r²SCAN + Boltzmann transport with a constant mean free path run on RhSn2 (Cmce), r2SCAN structure, axes b < c < a (remark: this method missed its lab check; so anisotropic that a polycrystal's value can lie far from the mean) finished: normal Hall coefficient at 295 K (low field along a, negative for n-type conduction) = -0.829 ×10⁻¹⁰ m³/C, ordinary low-field Hall coefficient RH for B ∥ b at 295 K (negative for electrons) = 11.9 ×10⁻¹⁰ m³/C, ordinary weak-field Hall coefficient at 295 K with the field along the c axis (negative for electron-like carriers) = 8.65 ×10⁻¹⁰ m³/C, orientation-averaged normal Hall coefficient at 295 K (low field, negative for n-type conduction) = 6.58 ×10⁻¹⁰ m³/C